First-principles data

La2SeS2 in Cmc2_1
functional: r2SCAN+rVV10
incompressibility: 72 GPa

PtSc6S4 in Cmcm
functional: r2SCAN
incompressibility: 102 GPa

Na2Sn2S3 in Cm
functional: r2SCAN+rVV10
incompressibility: 26 GPa

ScRu2Sn in P4/mmm
functional: r2SCAN
incompressibility: 184 GPa

Ga3AlN4 in P-43m
functional: r2SCAN
incompressibility: 200 GPa

Ca4Pd2Al3 in C2/m
functional: r2SCAN
incompressibility: 40 GPa

Ba2AgAu4Si3 in P-4m2
functional: r2SCAN
incompressibility: 84 GPa

NiCoO3 in P-1
functional: r2SCAN+U
incompressibility: 207 GPa